Calculated properties

At the HSE level, trigonal CdMg7S6Se2 (P3m1) ((0001) in-plane biaxial strain of +3%) shows an average electron effective mass of 0.27 m_e.